First-principles data

## Al3Rh2Ti in #123, (001) in-plane biaxial strain of -0.75%
HSE results
remark: without LO-TO splitting
top optical phonon: 394 cm-1